EuAg2SiS4 [I222]
functional: r²SCAN
silver 4d occupation number per atom: 9.8
DOS-weighted average of E − E<sub>VBM</sub> over occupied Ag 4d states: -4.72 eV
europium 5d occupation number per atom: 1.2
europium 4f occupation number per atom: 7.0
DOS-weighted average of E − E<sub>VBM</sub> over occupied Eu 4f states: -0.06 eV
silicon 3p occupation number per atom: 2.2

Cr<sub>3</sub>P<sub>2</sub>O<sub>8</sub> [P-1, #2]
functional: r2SCAN+U
principal EFG component V<sub>zz</sub> at the P site: -2.89 ×10²¹ V/m²
quadrupole asymmetry parameter for phosphorus: 0.44